| formula | symmetry | system | method | remark | result |
|---|---|---|---|---|---|
| hexagonal Ti₂AlN | P6₃/mmc, no. 194 | vacancy-assisted zinc migration, on Al's site, paired with a vacancy of Al | RPBE on r2SCAN geometries | the same calculation in r2SCAN missed its lab check; diffusion in real samples may be far faster | diffusion activation energy at the equilibrium vacancy concentration, bulk Al reference 3.66 eV |
| Ge,Ce-codoped polar orthorhombic Hf₀.₅Zr₀.₅O₂ (Pca2₁) with 6.25% Ge and 6.25% Ce on the cation sites | - | stress-free, one quasi-random Hf14Zr14Ge2Ce2O64 cell | PBEsol | not checked against measurements | computed band gap (counting any defect levels) 2.09 eV |
| a-InGaZnO (In:Ga:Zn = 3:2:1) | - | O atom (bonded to 1 Ga and 3 Zn; 3.34 Å from the defect) at an O vacancy (charge +2; the missing O was bonded to 1 In and 2 Ga; nearest metals Ga at 1.7 Å, In at 2.3 Å, Ga at 2.9 Å, Ga at 3.0 Å and In at 3.5 Å) | r2SCAN | such values missed their lab check; a learned potential made the glass | ¹⁷O QCC (C_Q) 3.79 MHz; asymmetry η_Q of the quadrupole coupling tensor 0.46 |
| cubic copper | Fm3̄m, no. 225 | germanium as a solute on the (111) face, unreconstructed, with the A step (close-packed, with a square microfacet), on the vicinal (557) surface with terraces 12.4 Å wide, one Ge per 7.6 Å of step, with Ge in place of a top-layer Cu atom in the terrace's middle | PBEsol | converged only to about 0.04 eV | work-function shift Δφ with respect to the clean surface 0.00 eV |
| wurtzite aluminium nitride | - | aluminum-site zirconium, charge -1, spin 1, about C3v symmetry, nucleus: Zr with 5 N at 2.14 to 2.66 Å, part of the defect and with the most spin | r2SCAN on HSE06 geometries | - | net spin within the atom's Voronoi cell 1.061 electrons |
| wurtzite gallium mononitride | - | nitrogen-site arsenic next to a nitrogen self-interstitial, net spin 1 μB at charge 0 and 0 μB at charge -1 | HSE06 | the pair isn't bound at some charges; such values missed their lab check | E_rel (q = 0, from the q = -1 geometry) 0.58 eV; Huang–Rhys factor in charge state 0, starting from the geometry of charge state -1 19; 1D effective phonon energy ħΩ, charge 0, 0/-1 CCD 26 meV; E_rel (q = -1, from the q = 0 geometry) 0.52 eV; Huang–Rhys factor in charge state -1, starting from the geometry of charge state 0 17; 1D effective phonon energy ħΩ, charge -1, 0/-1 CCD 25 meV |
| a-InGaZnO (In:Ga:Zn = 3:1:2) | - | O atom (bonded to 2 In and 1 Zn; 2.14 Å from the defect) at interstitial H (charge -1; as a hydroxyl; nearest metals Zn at 2.6 Å, In at 2.8 Å, Ga at 2.8 Å, In at 2.8 Å and Zn at 2.9 Å) | LAK on r2SCAN geometries | such values missed their lab check; a learned potential made the glass; it may ionize in a larger cell; metals trap two of the electrons, and in HSE06 such forms are almost never as stable as charge +1 | ¹⁷O QCC (C_Q) 4.08 MHz |
| gas-phase protolysis Cu(iPr-amd) + (CH3)2NNH2 → Cu(CH3N(CH3)NH) + HiPr-amd | - | HiPr-amd: N,N'-diisopropylacetamidine, iPr-amd: N,N'-diisopropylacetamidinate | r2SCAN-D4//ωB97X-D3(BJ) | the same calculation in ωB97M-V missed its lab check on transition metals' reaction enthalpies | ΔH_r(T = 298 K) 20.6 kJ mol⁻¹ |
| clean anatase TiO₂(101) | - | N atom (bonded to N and O) of intact adsorbed N2O, coverage 0.86 per nm² | r2SCAN on r2SCAN+rVV10 geometries | - | Bader atomic charge q(N) in the electronic ground state 0.02 e |
| bare (1̄11) surface of monoclinic ZrO₂ | - | C atom (bonded to H, 2 C and Zr; one of 5 alike) of intact adsorbed ZrCp(NMe2)3, coverage 0.75 per nm² | HSE06 ΔSCF on r2SCAN+rVV10 geometries | not checked against measurements | core-level C 1s binding-energy shift relative to C bonded to H, 2 C and Zr in gaseous ZrCp(NMe2)3 0.28 eV |
| the reaction Rh(EtCp)(chd)* → Rh(EtCp)* + chd* on Rh(111) precovered with 10.2 H per nm² | - | 1.57 nm² cell, chd: 1,3-cyclohexadiene | rev-vdW-DF2 | this method missed its lab check on clean surfaces' barriers; DFT didn't follow the whole path; it binds differently on the clean surface | E_TS(covered) − E_TS(clean), both relative to the gas phase 0.33 eV |
| added chlorine atom in amorphous Ta₇₅Si₂₅ | - | in one cell, at the highest saddle of the easiest endless path, with nearby atoms Si 2.34, Ta 2.37, Ta 2.38, Ta 2.40, Ta 2.80 Å away, without zero-point energy | RPBE on rescaled r2SCAN geometries | not checked against measurements; for H in metallic glasses such barriers are mostly above the measured ones; a learned potential made the glass | permeability activation energy E_Φ per atom referenced to Cl₂(g) 3.47 eV |
| HCOOH adsorbed on hydroxylated β-Ga2O3(010), with 5.8 terminal OH and 5.8 bridging OH per nm² | - | coverage 0.73 per nm², reacted: split into CHO2 (on Ga) and H (on O), 1 O-H bond opened | HSE06-D3//r2SCAN+rVV10 | not checked against measurements; other products may be lower | reaction energy for chemisorption from the gas, with reaction at the surface (negative = exothermic) -1.27 eV |
| α-cristobalite SiO2(101) with 4.9 single silanols per nm² | - | band of the symmetric C-H stretch of CH3 bonded to Si (3 modes per cell) at the reacting site before the step O-SiMe3* + ZrCp(NMe2)3 → O-Zr(C5H5)(NMe2)2* + SiMe3(NMe2) (earlier: SiMe3(NMe2) binds at O-H and loses NMe2 as HNMe2), 1.6 nm² cell | rev-vdW-DF2 | not checked against measurements | IR intensity per cell from the dynamic dipole normal to the surface 2.5 km/mol |
| antipolar orthorhombic (Pbca) ZrO2 with Zn on 3.12% of the cation sites and compensating vacancies on 1.56% of the O sites | - | clamped to the polar phase's (111) plane at -2% biaxial strain, in its own lowest orientation, one quasi-random Zr31ZnO63 cell | r2SCAN | not checked against measurements | energy referenced to the polar Pca21 film -14.0 meV per formula unit |
| zinc and tungsten co-doped ZrO₂, monoclinic P21/c polymorph, 3.12% and 3.12% of cation sites respectively | - | stress-free, one quasi-random Zr30ZnWO64 cell | HSE06 on r2SCAN+rVV10 geometries | not checked against measurements | E − E_Pca2_1 -57.2 meV per formula unit |
| 4H-carborundum | - | ruthenium interstitial defect, net spin 0 μB at charge +2 and 1 μB at charge +1 | r2SCAN | such values missed their lab check | emission linewidth at 0 K for hole capture by the +1 charge state 0.39 eV |
| hydroxylated hexagonal La2O3(0001), with 10.0 OH per nm² | - | band of the rock of CH3 bonded to Si (mixed with the antisymmetric Si-C stretch of CH3 bonded to Si; the lower in wavenumber of 2 such; 2 modes per cell) at the reacting site after the step O-H* + SiMe3(NMe2) → O-SiMe3* + HNMe2, 1.2 nm² cell | PBEsol | not checked against measurements; one of several forms of this termination; the product may have lower forms | IR intensity per cell from the dynamic dipole normal to the surface 0.6 km/mol |
| a-InGaZnO (In:Ga:Zn = 3:1:1) | - | In atom (bonded to 5 O; 3.71 Å from the defect) at an O vacancy with one H 2.9 Å away (charge -1; as H on metal; the missing O was bonded to 2 In, 1 Ga and 1 Zn; the metals nearest to the vacant site are In at 1.4 Å, Ga at 1.7 Å, In at 2.5 Å, Zn at 2.5 Å and In at 3.6 Å) | HSE06 on r2SCAN geometries | such values missed their lab check, which had only other elements; a learned potential made the glass; metals trap two of the electrons, and in HSE06 such forms are almost never as stable as charge +1 | ¹¹⁵In quadrupolar coupling constant C_Q 187 MHz |
| on Ir(100), the step Ir(cyclo-CCHCHCHCH)(a) → Ir(a) + cyclo-CCHCHCHCH(a) | - | - | RPBE//rev-vdW-DF2 | an adsorbate's ring lies on the surface, and has nearly left its metal | activation energy (E_a) relative to the adsorbed reactant state 0.48 eV |
| single H-for-W substitution 5.1 Å under the terminating Si plane of tetragonal WSi₂(112) | - | H sits at the side of the vacancy, whose formation is included | r2SCAN+rVV10 on rescaled rev-vdW-DF2 geometries | the same calculation in rev-vdW-DF2 missed its lab check on pure metals | substitutional energy of H in place of W (H from ½ H₂ gas, W to bulk W) 3.59 eV |
| interstitial H near the interface of HfO₂/SiO₂ on Si(001) | - | 1.3 Å into the amorphous HfO2 from interface 3, the second interface of SiO2 with HfO2, bonded to 1 O at charge +1, bonded to 2 Hf at charge -1 | r2SCAN | one site in one model; shallow levels aren't counted; includes a wider rearrangement of the stack | equilibrium trap charge state with E_F at E_v of Si 1 e; stable charge state with the Fermi level at the conduction band minimum of Si -1 e |
| orthorhombic YCoSi₂ | Cmcm, no. 63 | (010) top surface, current in that plane and perpendicular to [001], single crystal with fully diffuse surfaces | r2SCAN + a Boltzmann size-effect model | not checked against measurements; its bulk resistivity comes from a calculation that missed its lab check | resistivity of a 5 nm wide square wire at 295 K 40.5 micro-ohm cm; resistivity of a 10 nm wide square wire at 295 K 29.8 micro-ohm cm; resistivity of a 20 nm wide square wire at 295 K 24.7 micro-ohm cm |
| sinoite (disilicon dinitride oxide) | - | silicon-site boron next to an oxygen-on-nitrogen antisite, charge +1, spin 1/2, about C1 symmetry, nucleus: Si with 1 O at 1.61 Å and 3 N at 1.70 to 1.84 Å, 1.84 Å from the atom with the most spin | PBEsol on HSE06 geometries | the isotropic part lacks core polarization | ²⁹Si Fermi contact term 15.2 MHz; A_dip(²⁹Si) (A∥ = A_iso + 2A_dip) 0.15 MHz |
| a shorted capacitor of wurtzite Al0.67Sc0.33N (0001) on Pt(111) and under W(110) | - | 8 cation planes thick, ordered alloy with zigzag chains of the rarer cation, fcc Pt and bcc W strained to fit the film, abrupt single-domain model, at the top electrode | r2SCAN+rVV10 | this method missed its lab check; an electrode reconstructed; includes any change in the interface's bonding | change in the interfacial barrier E_C − E_F on ferroelectric switching (P away from minus toward the electrode) -0.42 eV; λ_eff -0.017 Å |
| a-InGaZnO (In:Ga:Zn = 1:2:1) | - | O atom (bonded to 3 Ga and 1 Zn; 3.76 Å from the defect) at interstitial H (charge -1; as a hydroxyl; nearest metals Zn at 2.2 Å, Ga at 2.2 Å, In at 2.7 Å, Zn at 2.8 Å and Ga at 3.1 Å) | r2SCAN | such values missed their lab check; a learned potential made the glass; metals trap two of the electrons, and in HSE06 such forms are almost never as stable as charge +1 | ¹⁷O QCC (C_Q) 3.54 MHz; asymmetry η_Q of the quadrupole coupling tensor 0.28 |
| gas-phase oxidative addition of SiH₂Cl₂ to the acetylacetonate complex Rh(C₂H₄)₂(acac), yielding the chlorine-bearing product Rh(SiH₂Cl)(C₂H₄)₂(acac)Cl | - | acac: acetylacetonate | ωB97X-D3(BJ) | - | Rh Hirshfeld charge (first reactant) 0.36 e; Si–Cl bond length (reacting bond, second reactant) 2.04 Å; MBO of the reacting Si–Cl bond in reactant 2 1.18; silicon partial charge in reactant 2 (Hirshfeld scheme) 0.35 e |
| corundum (aluminum(III) oxide) | - | aluminum-site calcium next to aluminum-site hafnium, charge +1, spin 1/2, about C1 symmetry, nucleus: Hf with 6 O at 2.00 to 2.07 Å, part of the defect, 5.35 Å from the atom with the most spin | PBEsol on HSE06 geometries | the isotropic part lacks core polarization | A_iso(¹⁷⁷Hf) -0.49 MHz; ¹⁷⁷Hf anisotropic hyperfine parameter b (A∥ = a + 2b) 0.02 MHz |
| combined attack of HF and H₃O⁺ on a NbO(OH)₂-ONbO(OH)₂ cluster representing Nb₂O₅ with Nb–O bond rupture in aqueous medium | - | 3 further explicit waters, etchant at 1 mol/L, its parts already together, a path on which the metal first binds the new group | LC-ωPBE-D3(BJ)/SMD//B3LYP-D4 | this method missed its lab check; the metal has fewer neighbors than in many solids, so may react far more easily than its film; the metal may hold too few waters; ωB97M-V's barriers on metals are below measured ones; forms with a further bridge, which can be much lower, were left out | Gibbs energy of activation at 25 °C taken as the largest increase from the reactants or any preceding minimum 35.4 kJ mol⁻¹; log10 of the pseudo-first-order Eyring rate constant per bond in s⁻¹ at 25 °C and 1 mol/L preassociated etchant 6.6 |
| gas-phase proton-transfer reaction MoBr₄ + HCl → MoBr₃Cl + HBr | - | - | PW6B95-D3(BJ)//ωB97X-D3(BJ) | the same calculation in ωB97M-V missed its lab check on activation energies; part of the path wasn't followed, so the barrier may be higher | transition-state enthalpy relative to the separated reactants at 298 K for the triplet pathway 57.5 kJ mol⁻¹ |
| tetragonal iridium(IV) oxide | P4₂/mnm, no. 136 | vacancy-assisted beryllium migration, on Ir's site, paired with a vacancy of Ir | r2SCAN | a structure wasn't relaxed in its final electronic state | Bader atomic charge of beryllium in the transition-state configuration 1.77 e; transition-state beryllium magnetic moment 0 Bohr magnetons; saddle-point relaxation volume -4.3 Å^3; minimum Be-O distance at the transition state 1.56 Å |
| gaseous MnCp(CO)(SMe2)⁺ | - | sextet, cation of: carbonyl(cyclopentadienyl)(dimethyl sulfide)manganese | ωB97M-V//ωB97X-D3(BJ) | a ground state's spin is unsure | E_el(quartet) − E_el(sextet) 0.13 eV |